Calculated properties

- Ti6O11(OH)2 (C2/m), at 300 K: r2SCAN meta-GGA specific-heat-weighted anharmonic phonon linewidth in percent of frequency 2.9
- amorphous HfSiO4, interstitial Ag: HSE06 hybrid DFT (remark: this method missed its lab check; a learned potential made the glass; only 2 of 6 sites gave a value) trap level σ over sites (vertical transition +1 → +2, energies from E_v) 0.16 eV
- (O2)RhF6 (P-1): r2SCAN+rVV10 elastic stiffness C24 0.0 GPa, elastic stiffness C25 0.4 GPa, elastic stiffness C26 0.9 GPa
- Mg2NF (I41/amd), V on Mg's site, in the growth that favours it most: r2SCAN with HSE06 band edges formation energy at the VBM for charge state +1 0.07 eV
- Ba2V2Te2O11 (P2_1/m), on the r2SCAN structure: G0W0 from r2SCAN, plus r2SCAN's shift by spin-orbit coupling calculated E_gap 5.19 eV
- WMnCo (Imma): r2SCAN + SOC magneto-crystalline anisotropy energy density K_MCA 5.97 MJ/m³, anisotropy energy E_ani 1.4 meV per magnetic atom
- double perovskite Ba2YOsO6: r2SCAN + SOC Os orbital magnetic moment (spin quantization axis along c) -0.080 Bohr magnetons, O orbital magnetic moment (spin quantization axis along c) 0.008 Bohr magnetons, Os orbital moment for magnetization along [110] -0.080 Bohr magnetons, O orbital moment for magnetization along [110] 0.008 Bohr magnetons
- Y2ZnS4 (Pnma), conduction electrons: HSE06 + SOC peak τ-scaled power factor σS²/τ at 600 K 27 ×10¹⁰ W/(m K² s), peak τ-scaled power factor σS²/τ at 900 K 37 ×10¹⁰ W/(m K² s)
- FeCoAl2 (P4/mmm): r2SCAN meta-GGA energy of the lowest-lying plasmon 18.69 eV
- Au2RhIn (P4/mmm), 197Au Mössbauer effect: r2SCAN meta-GGA Au Mössbauer ΔE_Q 1.78 mm/s, principal component of the electric field gradient at the gold site 14.8 ×10²¹ V/m², gold electric field gradient (EFG) asymmetry parameter 0.92
- kyanite-type Al2GeO5, Co_Al center, site 2i at 0.04 0.32 0.3, in the growth that favours it most: r2SCAN with HSE06 band edges formation energy at the VBM for charge state +2 -0.75 eV, formation energy at the VBM for charge state +1 -1.30 eV, formation energy at the VBM for charge state 0 0.19 eV
- AgAuAl2Te4 (I-4): r2SCAN+rVV10 principal component of the electric field gradient at the gold site 4.44 ×10²¹ V/m², gold electric field gradient (EFG) asymmetry parameter 0.00, magnitude of the Au quadrupole coupling constant 58.8 MHz, Au NQR frequency ν_NQR (highest line) 29.4 MHz
- In2(CN2)3 (R-3c), at 600 K: r2SCAN meta-GGA heat-carrier mean free path (median) 23 nm, median phonon lifetime (heat-carrying modes) 6.8 ps
- Li2CeP2 (P-3m1), conduction electrons: HSE06 + SOC (remark: The electrons are so heavy that they may hop rather than move in bands, which the calculation assumes) Seebeck coefficient S at T = 900 K and doping concentration 1e+18 cm⁻³ -112 uV/K, Seebeck coefficient S at T = 900 K and doping concentration 1e+19 cm⁻³ -678 uV/K, Seebeck coefficient S at T = 900 K and doping concentration 1e+20 cm⁻³ -494 uV/K, Seebeck coefficient S at T = 900 K and doping concentration 1e+21 cm⁻³ -297 uV/K
- VBi (Pmma): r2SCAN + SOC magneto-crystalline anisotropy energy density K_MCA 1.17 MJ/m³, anisotropy energy E_ani 0.34 meV per magnetic atom
- P-3m1 CaMg2Bi2 (0001)/R-3m CuAlO2 (01-12): r2SCAN+rVV10 with HSE06 band edges (remark: this method missed its lab check) barrier height for electrons going from CuAlO2 to CaMg2Bi2 -0.14 eV
- Cd3SiO5 (P4/nmm), Cd_i center, in the growth that favours it most: r2SCAN with HSE06 band edges (remark: further charges may be stable) midgap formation energy 0.55 eV
- MgPd2PtO6 (Cmmm), mobile holes (h⁺): HSE06 + SOC Seebeck coefficient S at T = 600 K and doping concentration 1e+18 cm⁻³ 239 uV/K
- Ba8IrAu2 (C2/m): r2SCAN meta-GGA magnitude of the Au quadrupole coupling constant 39.1 MHz, Au NQR frequency ν_NQR (highest line) 19.8 MHz
- IrSbAs (P2_1/c), Vac_Sb center: HSE06 hybrid DFT (+1/0) CTL above the VBM 0.39 eV, donor ionization energy (+1/0) 0.89 eV, acceptor ionization energy (0/-1) 0.57 eV, (0/-1) CTL below the CBM 0.71 eV
- I-43m Pd16S7 (110) covered by Pmmn Ag3Sn (001): r2SCAN+rVV10 (remark: the work of separation and contact potential missed their lab checks) ΔΦ (Ag3Sn relative to Pd16S7) -0.61 eV
- GaGeAsS (P3m1): r2SCAN+rVV10 root-mean-square displacement of Ga along one axis at 0 K 0.045 Å, root-mean-square displacement of Ge along one axis at 0 K 0.043 Å, root-mean-square displacement of As along one axis at 0 K 0.043 Å, root-mean-square displacement of S along one axis at 0 K 0.053 Å
- rhombohedral LaAlO3 (R-3c), nearest-neighbor H_i–Vac_Al pair: PBE0 (remark: the host may rearrange around v_Al–H_i(0); a level of v_Al–H_i may be missing) (0/-2) CTL above the VBM 1.39 eV
- MgCu2 (Fd-3m): BEEF-vdW G (polycrystalline average) 34.4 GPa, tensile modulus (isotropic) 90.7 GPa, isotropic transverse contraction ratio 0.318, C11 117 GPa, C12 66.2 GPa, C13 66.2 GPa; vs expt.: shear modulus = 36 GPa (Voigt average from measured stiffnesses), C11 = 125 GPa, C12 = 71.7 GPa
- YSc2Te (Cmcm): r2SCAN meta-GGA Weiss constant θ 70 K
- KAuP2 (C2/c): r2SCAN meta-GGA principal component of the electric field gradient at the gold site -72.9 ×10²¹ V/m², gold electric field gradient (EFG) asymmetry parameter 0.01
- Ni2Pt5Zn (Pbam): r2SCAN + SOC Ni orbital magnetic moment (spin quantization axis along a) 0.019 Bohr magnetons, Ni orbital magnetic moment (spin quantization axis along c) -0.001 Bohr magnetons
- ordered CuAlTe0.5Se1.5 (C2): r2SCAN meta-GGA root-mean-square displacement of Cu along one axis at 0 K 0.054 Å, root-mean-square displacement of Al along one axis at 0 K 0.052 Å, root-mean-square displacement of Te along one axis at 0 K 0.038 Å, root-mean-square displacement of Se along one axis at 0 K 0.042 Å
- ZrMnZn17 (R3m): r2SCAN + SOC Mn orbital magnetic moment (spin quantization axis along c) 0.009 Bohr magnetons, Mn orbital magnetic moment (spin quantization axis along a) 0.010 Bohr magnetons
- Y2NiAuAl6 (P4mm): r2SCAN meta-GGA magnitude of the Au quadrupole coupling constant 11.4 MHz, Au NQR frequency ν_NQR (highest line) 5.70 MHz
- Ba2AgP3 (Fmmm): r2SCAN+rVV10 ω_p 1.96 eV, RMS Fermi velocity 3.64 ×10⁵ m/s, product of electrical resistivity ρ and carrier mean free path λ 52.1 ×10⁻¹⁶ Ω m², min. plasma freq. 1.30 eV, plasma frequency along the direction where it is highest 2.29 eV, best-axis ρλ 42.7 ×10⁻¹⁶ Ω m²
- Fd-3m C(100) on I-42m Cu2ZnGeSe4(001): r2SCAN+rVV10 interface dipole potential 0.26 eV